{"compound": "Li6Pt3Sn intermetallic", "space_group": "R3m", "method": "r²SCAN", "net magnetization [μ_B/atom]": 0.00}
{"compound": "Sc2CoIn intermetallic", "space_group": "P4/mmm", "method": "GGA-PBEsol", "remark": "the magnetic order is undecided", "net magnetization [μ_B/atom]": 0.12}
{"compound": "alpha-sodium vanadium oxyphosphate", "method": "r²SCAN", "net magnetization [μ_B/atom]": 0.00}
{"compound": "CsAuBr4 (cesium gold bromide)", "space_group": "P2_1/c", "method": "r²SCAN+rVV10", "net magnetization [μ_B/atom]": 0.00}
{"compound": "K2CrReO6", "space_group": "Fm-3m", "method": "r²SCAN", "net magnetization [μ_B/atom]": 0.00}
{"compound": "TlCr3O8", "space_group": "C2/m", "method": "r²SCAN", "net magnetization [μ_B/atom]": 0.00}
{"compound": "potassium tetrachloroborate (KBCl4)", "space_group": "P6_3", "method": "GGA-PBE", "net magnetization [μ_B/atom]": 0.00}
{"compound": "NaInP2 (sodium indium phosphide)", "space_group": "P2_1", "method": "r²SCAN+rVV10", "net magnetization [μ_B/atom]": 0.00}
{"compound": "BaPd2Ga intermetallic", "space_group": "Pmmn", "method": "r²SCAN+rVV10", "net magnetization [μ_B/atom]": 0.00}
{"compound": "BaAg2C4", "space_group": "P4/mmm", "method": "r²SCAN+rVV10", "net magnetization [μ_B/atom]": 0.00}
{"compound": "CdP8Te", "space_group": "P2", "method": "r²SCAN", "net magnetization [μ_B/atom]": 0.00}
{"compound": "RbLi2YF6 (rubidium lithium yttrium fluoride)", "space_group": "P4/mmm", "method": "r²SCAN", "net magnetization [μ_B/atom]": 0.00}
{"compound": "Fe3Pt intermetallic", "space_group": "I4/mmm", "method": "r²SCAN", "net magnetization [μ_B/atom]": 2.32, "experimental value": "Fe3Pt (Cu3Au (L1_2) type, ordered, Pm-3m): saturation moment per atom = 2.2 μB (extrapolated to 0 K, magnetization)"}
{"compound": "trilithium tantalate (Li3TaO4)", "space_group": "P2/c", "method": "HSE", "net magnetization [μ_B/atom]": 0.00}
{"compound": "V4W3Re5 intermetallic", "space_group": "P4/mmm", "method": "r²SCAN", "net magnetization [μ_B/atom]": 0.00}
{"compound": "GdPd7 intermetallic", "space_group": "Fm-3m", "method": "r²SCAN", "remark": "the magnetic order is undecided", "net magnetization [μ_B/atom]": 0.86}